DFT results

| compound | space group | case | theory | remark | result |
|---|---|---|---|---|---|
| Al3Ni2 | P-3m1, No. 164 | interstitial B (B_i), alternative low-energy site, B kicks out a host Ni atom and occupies its site, coordinated by 8 Al and 3 Ni, 0.23 Å from the nearest ideal Ni position, with host Ni displaced off-lattice | PBEsol on rescaled r2SCAN geometries | not checked against measurements; the lowest interstitial has a host atom off its site, which may take a high barrier to reach | energy above the r2SCAN ground-state configuration (B coordinated by 8 Al and 3 Ni, host Ni displaced from its lattice position, ZPE not included) 0.04 eV |
| NiAl | Pm-3m | interstitial He, another low site, He next to 2 Ni and 4 Al, 1.43 Å from the nearest ideal Ni site | RPBE on rescaled r2SCAN geometries | not checked against measurements | ΔE without ZPE vs. the lowest-energy r2SCAN site (He next to 1 Ni and 1 Al) 0.02 eV |
| platinum | Fm-3m, No. 225 | interstitial S (S_i), other low-energy S position, CN = 6 (Pt), 1.97 Å to the nearest regular Pt lattice site | PBEsol on rescaled r2SCAN geometries | not checked against measurements; run without spin, though r2SCAN would give the crystal moments; the small cell strains the interstitial, raising its energy | relative energy E_rel with respect to the site most favoured by r2SCAN (S with 4 neighbouring Pt, no zero-point correction) -0.03 eV |
| trimolybdenum silicide | Pm-3n, No. 223 | interstitial Cl (Cl_i), additional low-energy Cl_i geometry, neighbours Si ×1 and Mo ×3, nearest pristine-lattice Si site at 1.39 Å | r2SCAN meta-GGA | not checked against measurements | ΔE without ZPE vs. the lowest-energy r2SCAN site (Cl next to 1 Si and 3 Mo) 0.06 eV |
| IrSi | Pnma | interstitial P, another low site, P takes a site of Si and pushes that atom out, P next to 6 Ir and 2 Si, host Si displaced off the lattice sites, 0.14 Å from the nearest ideal Si site | r2SCAN+rVV10 on rescaled r2SCAN geometries | not checked against measurements; the lowest interstitial has a host atom off its site, which may take a high barrier to reach | energy above the r2SCAN ground-state configuration (P coordinated by 6 Ir and 2 Si, host Si displaced from its lattice position, ZPE not included) 0.06 eV |
| N3Nb4 | I4/mmm, No. 139 | interstitial F (F_i), additional low-energy F_i geometry, neighbours Nb ×6 and N ×5, nearest pristine-lattice Nb site at 1.90 Å | PBEsol on rescaled r2SCAN geometries | not checked against measurements; the lowest interstitial has a host atom off its site, which may take a high barrier to reach | energy above the r2SCAN ground-state configuration (F coordinated by 6 Nb and 6 N, host N displaced from its lattice position, ZPE not included) 0.24 eV |
| AlN2Ti | I4_1/amd, No. 141 | interstitial Cl (Cl_i), another low-energy site, Cl kicks out an N and takes its site, Cl next to 3 Al, 3 Ti and 5 N, host N displaced off lattice sites, 0.10 Å from the nearest ideal N site | RPBE on rescaled r2SCAN geometries | not checked against measurements; the small cell strains the interstitial, raising its energy | energy above the r2SCAN-preferred site, which has Cl next to 3 Al, 3 Ti and 5 N with host N pushed off the lattice sites, without zero-point energy 0.02 eV |
| rhodium monosilicide | Pnma, No. 62 | interstitial Br (Br_i), alternative low-energy site, Br kicks out a host Si atom and occupies its site, coordinated by 6 Rh and 3 Si, 0.09 Å from the nearest ideal Si position, with host Si displaced off-lattice | r2SCAN meta-GGA | not checked against measurements; the lowest interstitial has a host atom off its site, which may take a high barrier to reach; the small cell strains the interstitial, raising its energy | energy above the r2SCAN ground-state configuration (Br coordinated by 6 Rh and 4 Si, host Si displaced from its lattice position, ZPE not included) 0.08 eV |